{"formula": "orthorhombic AgScBaTe2Se", "sg": "Cmcm", "xc": "r²SCAN+D3(BJ)-ATM", "formation energy [eV per atom]": -1.47}
{"formula": "cubic AlZn4Sc", "sg": "F-43m", "xc": "OFR2", "formation energy [eV per atom]": -0.12}